m-hafnium oxide, Sr–S complex (Sr(Hf)–S(O)), charge +2, at a 3-fold site of O, C1 symmetry by HSE06 at r²SCAN's lattice -> average S–O bond length over 2 bonds to the defect S 1.630 angstrom